Simulation summary

A (100) slab of Ta5Co in C2/m, #12 (film 14.4 angstroms in thickness) was studied in EAM (force field), where its specific surface energy equals 2.52 J/m².
Within PET-MAD-S 1.6 (machine-learned potential), V5W4 in I4/mmm, #139 is found to have a bulk elastic modulus of 191 GPa.
Within rVV10, As substituting for Te (site 1 of 6) in TiMo3S2Te6 in P3m1 (1 in 24) is found to have a mean density of states in a window of roughly ±0.4 eV centred on EF of 0.354 states/eV per atom.
The point defect V_Pt× (site 1 of 4) in Pt9Cu2In in P4/mmm, #123 (24-atom cell, chemical potentials of the pure elements) was studied in MACE-MPA-0 (machine-learned potential), where its formation energy E_f equals 0.83 eV.